Calculations on gaseous La(CF3)2⁻ (rearranged, anion of: bis(trifluoromethyl)lanthanum) with ωB97M-V//ωB97X-D3(BJ) yield a GS spin multiplicity of 3. With scalar-relativistic r2SCAN, we obtain for the nickel–rubidium neutral-atom pair in isolation (energy: CM frame, scattering: classical, potential: repulsive part, state: lowest found) (remark: not checked against measurements) a momentum-transfer cross section at 100 eV of 3.69 Å², a momentum-transfer cross section at 300 eV of 2.36 Å², a momentum-transfer cross section at 1000 eV of 1.34 Å² and a momentum-transfer cross section at 3000 eV of 0.691 Å². With HSE06, we obtain for an O vacancy near the interface of amorphous SiO2 on amorphous InGaZnO4 (6.4 Å into the amorphous InGaZnO4 from interface 1, at a site bonded to 1 Ga + 1 In + 1 Zn) (remark: one site in one model; a metastable level; the glass itself may hold the carrier; this method missed its lab check; includes rebonding) an E − E_V of amorphous InGaZnO4 for the vertical +1 → 0 transition of 3.17 eV, an ionic relaxation energy in charge state 0 after a vertical transition from charge state +1 of 0.99 eV, an E − E_V of amorphous InGaZnO4 for the vertical 0 → +1 transition of 0.82 eV, an ionic relaxation energy in charge state +1 after a vertical transition from charge state 0 of 1.36 eV and a total mass-weighted displacement, +1/0 of 7.6 amu^½ Å. Calculations on the reaction Mo(Cp)* → Mo(cyclo[CCHCHCHCH])* + H* on Mo(110) with optB88-vdW//rev-vdW-DF2 (remark: this method puts whole depositions too far uphill) yield a ΔE of reaction with adsorbates at infinite separation of -0.28 eV.